First-principles data

We ran PBEsol on silver arsenide [P6$_{3}$cm] (+3% biaxial strain in the (0001) plane) and found that its density of states within about 0.4 eV of the Fermi level is 0.229 states/eV per atom, its energy relative to the unstrained cell is 12.20 meV/atom and its mean in-plane stress, positive in tension is 3.644 GPa.
We ran r²SCAN on Mo$_{5}$Ge$_{3}$ [I4/mcm] and found that its volume is 15.0 Å³/atom.
We ran WC on TaNb$_{3}$As$_{2}$Bi$_{2}$ [Pmm2] (remark: doubtful: it includes the strain energy of another functional's geometry) and found that its energy of formation is -0.13 eV/atom.
We ran LDA (VWN) on MnFe$_{2}$Ni$_{9}$ [P4/mmm] and found that its density of states within about 0.4 eV of the Fermi level is 0.935 states/eV per atom, its spin polarisation near the Fermi level is -33.72 % and its largest spin moment on one atom is 3.162 μB.